Calculations on Zr$_{3}$Re$_{5}$Os(01$\bar{1}$2) surface (space group R$\bar{3}$) with r²SCAN yield a surface energy γ of 2.98 J/m^2.